r2SCAN run on tetragonal YRhP (space group I41md, No. 109) finished: volume = 18 Å³/atom
r²SCAN+rVV10 run on Na2Tl2Se3 (space group C2/m) finished: volume = 30 Å³/atom